germanium monotelluride (GeTe) (R3m, #160), polar rhombohedral structure, shear on the (0001) plane along [1̄21̄0], other stress components relaxed; r2SCAN meta-GGA; length of the most stretched Ge–Te bond at 0% shear strain 3.297 Å; length of the most stretched Ge–Te bond at 1.4% shear strain 3.328 Å; length of the most stretched Ge–Te bond at 3.5% shear strain 3.378 Å; length of the most stretched Ge–Te bond at 4.4% shear strain 3.394 Å; length of the most stretched Ge–Te bond at 5.2% shear strain 3.415 Å; length of the most stretched Ge–Te bond at 5.7% shear strain 3.415 Å